According to HSE06, a vacant O site neighboring a Zr substitutional on Y in cubic Y2O3 (charge 0, spin 1/2, on the Y site with 6 O at a mean 2.28 Å, about C1 symmetry, nucleus: O with 4 Y at 2.23 to 2.30 Å, 4.28 Å from the atom with the most spin) has an a_iso(¹⁷O) of -7.82 MHz, a uniaxial hyperfine constant b of the oxygen-17 nucleus (A∥ = a + 2b) of -2.54 MHz, a ¹⁷O quadrupole coupling constant of -0.82 MHz, an asymmetry of the EFG tensor of 0.81, an integrated spin magnetization in the atom's Voronoi volume of 0.044 electrons and a local s-channel spin population (PAW-sphere projection) of 0.001 electrons.
According to DD-PBE0 on HSE06 geometries, a Ge substitutional on Ga neighboring a Fe substitutional on Ga in monoclinic Ga2O3 (charge 0, spin 2, on the Ga site with 4 O at a mean 1.84 Å and the Ga site with 6 O at a mean 2.00 Å, about C1 symmetry, nucleus: O with 2 Ga at 1.81 Å and 1 Fe at 2.00 Å, 2.0 Å from the atom with the most spin) has an a_iso(¹⁷O) of -13.2 MHz, a uniaxial hyperfine constant b of the oxygen-17 nucleus (A∥ = a + 2b) of -1.17 MHz, a ¹⁷O quadrupole coupling constant of 5.85 MHz and an integrated spin magnetization in the atom's Voronoi volume of 0.059 electrons.
At the HSE06 level, Ge on Al's site next to Ge on Al's site in α-Al2O3 (R-3c) (charge -1, spin 1/2, about C1 symmetry, nucleus: O with 3 Al at 1.82 to 1.94 Å and 1 Ge at 2.04 Å, 2.04 Å from the atom with the most spin) (remark: this charge is never the stable one) shows an a_iso(¹⁷O) of -162 MHz, a uniaxial hyperfine constant b of the oxygen-17 nucleus (A∥ = a + 2b) of -25.7 MHz, a ¹⁷O quadrupole coupling constant of 2.21 MHz, an asymmetry of the EFG tensor of 0.60, an integrated spin magnetization in the atom's Voronoi volume of 0.155 electrons and a local s-channel spin population (PAW-sphere projection) of 0.018 electrons.
At the r2SCAN on HSE06 geometries level, a Mg substitutional on Hf neighboring a F substitutional on O in hafnium oxide HfO2 (Pca2_1, No. 29) (charge 0, spin 1/2, on the O site with 3 Hf at a mean 2.10 Å, about C1 symmetry, nucleus: O with 1 Mg at 2.10 Å and 2 Hf at 2.24 to 2.27 Å, with the most spin) (remark: this charge is never the stable one; the electron may be partly the host's own; in a test radical the isotropic part was over 25% off the all-electron value) shows an a_iso(¹⁷O) of -92.5 MHz and a uniaxial hyperfine constant b of the oxygen-17 nucleus (A∥ = a + 2b) of -115 MHz.
At the HSE06 level, H at an interstitial site neighboring an Al substitutional on Mg in rock salt MgO (charge +1, spin 1/2, about Cs symmetry, nucleus: O with 1 Al at 1.89 Å, 1 H at 1.98 Å and 5 Mg at 2.07 to 2.43 Å, 1.98 Å from the atom with the most spin) (remark: this charge is never the stable one) shows an a_iso(¹⁷O) of -87.4 MHz, a uniaxial hyperfine constant b of the oxygen-17 nucleus (A∥ = a + 2b) of -16.8 MHz, a ¹⁷O quadrupole coupling constant of -1.48 MHz, an asymmetry of the EFG tensor of 0.13, an integrated spin magnetization in the atom's Voronoi volume of 0.099 electrons and a local s-channel spin population (PAW-sphere projection) of 0.010 electrons.
According to DD-PBE0 on HSE06 geometries, Cl on O's site next to Ta on Zr's site in monoclinic ZrO2 (P21/c) (charge -1, spin 1/2, on the O site with 3 Zr at a mean 2.09 Å, about C1 symmetry, nucleus: O with 3 Zr at 2.04 to 2.15 Å, 3.44 Å from the atom with the most spin) (remark: this charge is never the stable one) has an a_iso(¹⁷O) of -4.66 MHz, a uniaxial hyperfine constant b of the oxygen-17 nucleus (A∥ = a + 2b) of -1.92 MHz and an integrated spin magnetization in the atom's Voronoi volume of 0.023 electrons.
According to HSE06, an Al substitutional on La neighboring an Al substitutional on La in A-La2O3 (charge +1, spin 1/2, about C1 symmetry, nucleus: O with 4 La at 2.37 to 2.48 Å, 2.96 Å from the atom with the most spin) has an a_iso(¹⁷O) of -3.06 MHz, a uniaxial hyperfine constant b of the oxygen-17 nucleus (A∥ = a + 2b) of -4.23 MHz, a ¹⁷O quadrupole coupling constant of -0.65 MHz, an asymmetry of the EFG tensor of 0.30, an integrated spin magnetization in the atom's Voronoi volume of 0.022 electrons and a local s-channel spin population (PAW-sphere projection) of 0.001 electrons.
According to HSE06, a Pd substitutional on Ti in antiferrodistortive SrTiO3 (charge -1, spin 1/2, about C1 symmetry, nucleus: O with 1 Ti at 1.94 Å, 1 Pd at 1.99 Å and 4 Sr at 2.62 to 2.89 Å, 1.99 Å from the atom with the most spin) (remark: some of the distortion may be the host's own) has an a_iso(¹⁷O) of -15.7 MHz, a uniaxial hyperfine constant b of the oxygen-17 nucleus (A∥ = a + 2b) of -2.53 MHz, a ¹⁷O quadrupole coupling constant of -6.09 MHz, an asymmetry of the EFG tensor of 0.02, an integrated spin magnetization in the atom's Voronoi volume of 0.011 electrons and a local s-channel spin population (PAW-sphere projection) of 0.002 electrons.
At the r2SCAN on HSE06 geometries level, H at an interstitial site neighboring an Al substitutional on Ti in rutile (TiO2) (charge +1, spin 1/2, about C1 symmetry, nucleus: O with 1 Al at 1.94 Å and 2 Ti at 2.14 to 2.16 Å, with the most spin) (remark: in a test radical the isotropic part was over 25% off the all-electron value) shows an a_iso(¹⁷O) of -96.9 MHz and a uniaxial hyperfine constant b of the oxygen-17 nucleus (A∥ = a + 2b) of -117 MHz.
At the HSE06 level, a Cu substitutional on Hf in HfSiO4 (I4_1/amd, No. 141) (charge +1, spin 2, about C1 symmetry, nucleus: O with 1 Si at 1.62 Å, 1 Cu at 2.06 Å and 1 Hf at 2.17 Å, 2.06 Å from the atom with the most spin) (remark: a lower, rearranged state exists) shows an a_iso(¹⁷O) of -12.6 MHz, a uniaxial hyperfine constant b of the oxygen-17 nucleus (A∥ = a + 2b) of -7.53 MHz, a ¹⁷O quadrupole coupling constant of 5.05 MHz, an asymmetry of the EFG tensor of 0.31, an integrated spin magnetization in the atom's Voronoi volume of 0.170 electrons and a local s-channel spin population (PAW-sphere projection) of 0.007 electrons.
According to DD-PBE0 on HSE06 geometries, a C substitutional on N neighboring a C substitutional on N in sinoite (Si2N2O) (charge 0, spin 1, about C1 symmetry, nucleus: O with 2 Si at 1.62 Å, 2.77 Å from the atom with the most spin) has an a_iso(¹⁷O) of -13.1 MHz, a uniaxial hyperfine constant b of the oxygen-17 nucleus (A∥ = a + 2b) of 1.16 MHz, a ¹⁷O quadrupole coupling constant of -5.09 MHz and an integrated spin magnetization in the atom's Voronoi volume of 0.029 electrons.
At the PBEsol on HSE06 geometries level, a vacant O site neighboring a La substitutional on Zr in zircon (ZrSiO4) (charge +2, spin 1/2, about C1 symmetry, nucleus: O with 1 Si at 1.65 Å and 2 Zr at 2.12 to 2.88 Å, with the most spin) (remark: the defect's images may have set the spin's place) shows an a_iso(¹⁷O) of -30.2 MHz, a uniaxial hyperfine constant b of the oxygen-17 nucleus (A∥ = a + 2b) of -68.4 MHz, a ¹⁷O quadrupole coupling constant of -6.35 MHz and an integrated spin magnetization in the atom's Voronoi volume of 0.433 electrons.
At the HSE06 level, H at an interstitial site neighboring H at an interstitial site in alpha-quartz GeO2 (charge +1, spin 1/2, about C1 symmetry, nucleus: O with 1 H at 0.98 Å and 2 Ge at 1.80 to 2.19 Å, 2.19 Å from the atom with the most spin) (remark: this charge is never the stable one) shows an a_iso(¹⁷O) of -219 MHz, a uniaxial hyperfine constant b of the oxygen-17 nucleus (A∥ = a + 2b) of -16.8 MHz, a ¹⁷O quadrupole coupling constant of 7.32 MHz, an asymmetry of the EFG tensor of 0.72, an integrated spin magnetization in the atom's Voronoi volume of 0.123 electrons and a local s-channel spin population (PAW-sphere projection) of 0.024 electrons.
At the HSE06 level, a Pt substitutional on Hf in ordered Hf0.5Zr0.5O2 (Pc, No. 7) (polar orthorhombic phase, Hf and Zr in alternate (001) planes, charge -3, spin 1/2, about C1 symmetry, nucleus: O with 1 Pt at 2.00 Å, 2 Zr at 2.04 to 2.44 Å and 1 Hf at 2.20 Å, 2.0 Å from the atom with the most spin, mean of 2 alike) (remark: this charge is never the stable one) shows an a_iso(¹⁷O) of -5.62 MHz, a uniaxial hyperfine constant b of the oxygen-17 nucleus (A∥ = a + 2b) of -2.29 MHz, a ¹⁷O quadrupole coupling constant of -4.47 MHz, an asymmetry of the EFG tensor of 0.31, an integrated spin magnetization in the atom's Voronoi volume of 0.015 electrons and a local s-channel spin population (PAW-sphere projection) of 0.001 electrons.
At the DD-PBE0 on HSE06 geometries level, a Nb substitutional on Sn neighboring an Al substitutional on Sn in tetragonal rutile SnO2 (charge +1, spin 1/2, about Cs symmetry, nucleus: O with 1 Al at 2.03 Å and 2 Sn at 2.22 to 2.25 Å, with the most spin) shows an a_iso(¹⁷O) of -53.0 MHz, a uniaxial hyperfine constant b of the oxygen-17 nucleus (A∥ = a + 2b) of -129 MHz, a ¹⁷O quadrupole coupling constant of -13.0 MHz and an integrated spin magnetization in the atom's Voronoi volume of 0.873 electrons.
At the HSE06 level, Hf on Si's site next to interstitial O in alpha-quartz SiO2 (P3221) (charge +2, spin 1, about C1 symmetry, nucleus: O with 1 O at 1.22 Å and 1 Si at 1.90 Å, 1.22 Å from the atom with the most spin) shows an a_iso(¹⁷O) of -45.2 MHz, a uniaxial hyperfine constant b of the oxygen-17 nucleus (A∥ = a + 2b) of 33.3 MHz, a ¹⁷O quadrupole coupling constant of -10.1 MHz, an asymmetry of the EFG tensor of 0.25, an integrated spin magnetization in the atom's Voronoi volume of 0.707 electrons and a local s-channel spin population (PAW-sphere projection) of 0.014 electrons.